Simulation summary

Calculations on In dopant on the Ge lattice site at the Shockley partial with 30° between its line and Burgers vector in Ge (germanium) (Fd-3m) (Burgers vector 1/6⟨112⟩, line along ⟨110⟩, glide plane (111), core structure: glide set, with its core atoms paired along the line, one defect per 16.1 Å of line) with HSE06 on r2SCAN geometries (remark: not checked against measurements; an electronic state is unsure) yield a ground-state charge of the core-segregated defect with EF at the middle of the band gap of -1 e and a stable q (bulk site, EF − EV = Eg/2) of -1 e.
Calculations on an excess W atom in non-crystalline LaAlO3 (EF = E_CBM − Eg/2) with r2SCAN meta-GGA (remark: not checked against measurements; a learned potential made the glass) yield a q of the most stable charge state of 4 e.
With PBEsol on r2SCAN geometries, we obtain for an excess Ca atom in non-crystalline Ga2O3 (EF = E_CBM − Eg/2) (remark: not checked against measurements; a learned potential made the glass) a q of the most stable charge state of 2 e.
With HSE06 on r2SCAN geometries, we obtain for an extra Sn atom in amorphous SiOCN with 11% H (Fermi level at mid-gap) (remark: not checked against measurements; the glass is a bond-switching model; no lower charge was tried) a q of the most stable charge state of 0.00 e.
With PBEsol on r2SCAN geometries, we obtain for an excess Ru atom in non-crystalline SrTiO3 (EF = E_CBM − Eg/2) (remark: not checked against measurements; a learned potential made the glass) a q of the most stable charge state of 1 e.
With HSE06 on r2SCAN geometries, we obtain for substitutional O on the Sb site at the Ga-core 90° Shockley partial in GaSb (gallium antimonide) (F-43m) (Burgers vector 1/6⟨112⟩, line along ⟨110⟩, glide plane (111), core structure: glide set, with the double-period reconstruction, one defect per 17.3 Å of line) (remark: not checked against measurements; an electronic state is unsure) a ground-state charge of the core-segregated defect with EF at the middle of the band gap of 1 e, a stable q (bulk site, EF − EV = Eg/2) of -1 e and a charge transition level ε(+1/-1) in the bulk, relative to the VBM of 0.39 eV.
Calculations on an extra Rh atom in borophosphosilicate glass with three B and two P to 14 Si (Fermi level at mid-gap) with DD-PBE0 on r2SCAN geometries (remark: not checked against measurements; the glass is a bond-switching model) yield a q of the most stable charge state of 1 e.
With r2SCAN meta-GGA, we obtain for an excess Au atom in non-crystalline Si3N4 (EF = E_CBM − Eg/2) (remark: not checked against measurements; a learned potential made the glass; no lower charge was tried; the guest binds to a flaw of the glass in some cells) a q of the most stable charge state of -1 e.
With r2SCAN+rVV10 on r2SCAN geometries, we obtain for an excess In atom in non-crystalline WO3 (EF = E_CBM − Eg/2) (remark: not checked against measurements; a learned potential made the glass) a q of the most stable charge state of 3 e.
Calculations on N_C at the Si core of the vacancy-type Frank partial in SiC (silicon carbide) (P63mc) (4H polytype, b = 1/4[0001], line direction ⟨11-20⟩, fault plane (0001), lowest-energy core found, one defect every 12.3 Å along the line) with HSE06 on r2SCAN geometries (remark: not checked against measurements) yield a ground-state charge of the core-segregated defect with EF at the middle of the band gap of 1 e, a stable q (bulk site, EF − EV = Eg/2) of 1 e and an ε(+1/0) − E_VBM,bulk at the core of 1.81 eV.
With r2SCAN+rVV10 on r2SCAN geometries, we obtain for an extra Co atom in amorphous Sc2O3 (Fermi level at mid-gap) (remark: not checked against measurements; a learned potential made the glass) a q of the most stable charge state of 2 e.
Calculations on an excess Rh atom in non-crystalline ZnSnO3 (EF = E_CBM − Eg/2) with r2SCAN+rVV10 on r2SCAN geometries (remark: not checked against measurements; a learned potential made the glass) yield a q of the most stable charge state of 3 e.
With HSE06 on r2SCAN geometries, we obtain for In on P's site at the In core of the 30° Shockley partial in InP (F-43m) (Burgers vector 1/6⟨112⟩, line along ⟨110⟩, glide plane (111), core structure: glide set, with its core atoms paired along the line, one defect per 16.7 Å of line) (remark: not checked against measurements) a most stable charge state at the dislocation core with the Fermi level 65% of the way up the gap of 0.00 e, a stable q (bulk site, EF 65% of the way from VBM to CBM) of 0.00 e, a charge transition level ε(+2/+1) in the bulk, relative to the VBM of 0.18 eV, a charge transition level ε(+1/0) in the bulk, relative to the VBM of 0.73 eV, a charge transition level ε(0/-1) in the bulk, relative to the VBM of 0.97 eV and a charge transition level ε(-1/-2) in the bulk, relative to the VBM of 1.29 eV.
Calculations on an excess Fe atom in non-crystalline Al2O3 (EF = E_CBM − Eg/2) with HSE06 on r2SCAN geometries (remark: not checked against measurements; a learned potential made the glass) yield a q of the most stable charge state of 2 e.
With HSE06 on r2SCAN geometries, we obtain for substitutional Au on the Al site at the Al-core 30° Shockley partial in AlSb (aluminum antimonide) (F-43m) (Burgers vector 1/6⟨112⟩, line along ⟨110⟩, glide plane (111), core structure: glide set, with its core atoms paired along the line, one defect per 17.5 Å of line) (remark: not checked against measurements) a ground-state charge of the core-segregated defect with EF at the middle of the band gap of 0.00 e, a stable q (bulk site, EF − EV = Eg/2) of -2 e, an ε(0/-2) − E_VBM,bulk at the core of 1.30 eV, a charge transition level ε(+1/0) in the bulk, relative to the VBM of 0.07 eV, a charge transition level ε(0/-1) in the bulk, relative to the VBM of 0.40 eV and a charge transition level ε(-1/-2) in the bulk, relative to the VBM of 0.74 eV.
With DD-PBE0 on r2SCAN geometries, we obtain for an extra Co atom in organosilicate glass (SiCOH) with one methyl group to three Si (Fermi level at mid-gap) (remark: not checked against measurements; the glass is a bond-switching model; a higher charge may be more stable) a q of the most stable charge state of 1 e.
Calculations on an excess Co atom in non-crystalline SnO2 (EF = E_CBM − Eg/2) with r2SCAN meta-GGA (remark: not checked against measurements; a learned potential made the glass) yield a q of the most stable charge state of 2 e.
With r2SCAN meta-GGA, we obtain for chromium interstitial in hydrogenated SiCN glass, 39 at.% hydrogen (EF = E_CBM − Eg/2) (remark: not checked against measurements; the glass is a bond-switching model; no lower charge was tried) a q of the most stable charge state of 0.00 e.